r2SCAN gives MoSiV2 [Ama2] (remark: metallic, and in good metals electrons carry most of the heat) a bulk/shear modulus ratio of 1.75, a longitudinal sound velocity of 7.57 km s⁻¹, a v_t of 4.31 km s⁻¹, a Debye sound velocity v_D of 4.79 km s⁻¹, a Debye temperature T_D of 602 K and a minimum lattice thermal conductivity of 1.6 W m-1 K-1.
r2SCAN gives davemaoite (CaO3Si) [Pm-3m] a CBM effective mass of 0.39 m0.
r2SCAN+rVV10 gives Ba2AsAt [R-3m] an average Ba Bader charge of 1.34 e, an average As Bader charge of -1.88 e and an average At Bader charge of -0.80 e.
HSE06 gives Na2PbI4 [Cmmm] a calculated E_gap of 3.57 eV.
r2SCAN predicts that Bi3Al5O12 [Ia-3d] has a bulk modulus of 174 GPa.
r2SCAN+rVV10 gives AgNp2S6Tl3 [C2/m] a VB1–VB2 splitting in the spin channel of the VBM of 0.13 eV.
r2SCAN gives InLaY [P6_3/mmc] a formation energy from the elements of -0.48 eV atom⁻¹.
r2SCAN+rVV10 predicts that Ba2Sb3Sn2 [C2/m] has a barycentre of the filled part of the Sb 5s band referenced to the Fermi energy of -9.32 eV, a Sb 5p electron count per atom (filled states) of 3.9 and a barycentre of the filled part of the Sb 5p band referenced to the Fermi energy of -2.60 eV.
r2SCAN predicts that Zr3Rh2IrAl3 [P-62m] has an average Zr Bader charge of 1.61 e, an average Rh Bader charge of -2.66 e, an average Ir Bader charge of -3.88 e and an average Al Bader charge of 1.46 e.
r2SCAN predicts that HfTi2C [Cmmm] has a single-crystal elastic constant C44 of 41.7 GPa, a single-crystal elastic constant C55 of 68.6 GPa and a single-crystal elastic constant C66 of 85.7 GPa.
HSE06 gives ClF2Pd [P1] a calculated direct gap E_g^dir of 1.64 eV.
r2SCAN gives YCoRh2B [P4/mmm] a magnetisation μ_0M of 0.16 T and a spin polarization of the density of states at the Fermi level of -84 %.
r2SCAN gives RhTeS [P21/c] an unscreened free-electron (Drude) plasma energy of 2.41 eV, a minimum unscreened plasma energy over polarizations of 2.30 eV, a first (lowest) plasmon energy of 20.59 eV, an α_s (opaque sample) of 52 %, a VLT (10 nm film) of 24 % and a bandwidth of hyperbolic dispersion of 0.00 eV.
r2SCAN+rVV10 predicts that C2H3Cl3GaN [Pnma] has an energy above the hull (EAH) of 200 meV/atom, an atomisation energy per atom of 4.03 eV atom⁻¹ and a density ρ of 2.01 g/cm³.
r2SCAN+rVV10 gives AmSe2Br2 [C2/m] a formation energy from the elements of -1.25 eV atom⁻¹.
r2SCAN gives CuMgO6Si2 [C2/c] (remark: elastically unstable) a single-crystal elastic constant C44 of 86.2 GPa, a single-crystal elastic constant C55 of 69.2 GPa, a single-crystal elastic constant C66 of -4.6 GPa, a single-crystal elastic constant C15 of 53.5 GPa, a single-crystal elastic constant C25 of 33.5 GPa and a single-crystal elastic constant C35 of 45.4 GPa.
r2SCAN+rVV10 predicts that C17H13ClCuN4O4 [P-1] has a shortest N–H distance of 1.03 Å, a shortest C–H distance of 1.08 Å, a shortest O–N distance of 1.23 Å, a shortest C–O distance of 1.26 Å, a shortest C–N distance of 1.34 Å and a closest C–C contact distance of 1.37 Å.
HSE06 gives BiHoLi2S4 [P2/m] (remark: 4f levels left out) a calculated E_gap of 2.66 eV.
r2SCAN gives CuS2SeSnY [Cmcm] a principal component of the electric field gradient at the tin site of 4.67 ×10²¹ V/m², a η of the EFG at Sn of 0.38, a principal component of the electric field gradient at the selenium site of -12.4 ×10²¹ V/m², a η of the EFG at Se of 0.16, a principal component of the electric field gradient at the sulfur site of 2.40 ×10²¹ V/m² and a η of the EFG at S of 0.22.
r2SCAN+rVV10 gives C24H21F2NO3 [P1] a principal component of the electric field gradient at the nitrogen site of -6.36 ×10²¹ V/m², a η of the EFG at N of 0.49, an absolute value of the nuclear quadrupole coupling constant of nitrogen of 3.14 MHz and a highest zero-field quadrupole resonance frequency of the N nuclei of 2.74 MHz.
r2SCAN+U predicts that CmTiO3 [Pnma] has a volume of 12.2 Å^3/atom.
r2SCAN gives YZnPO [R-3m] an effective mass of electrons in the (001) plane of 0.75 m0 and an electron effective mass along the c axis of 1.3 m0.
r2SCAN gives RhSn4Sr2Zn3 [P-4m2] a volume of 23.8 Å^3/atom.
r2SCAN predicts that B2Er3Ni7 [P6_3/mmc] has a perceptual lightness L* of 80, an a* value of 3, a colour coordinate b* of 3 and a CIELAB chroma C* of 4.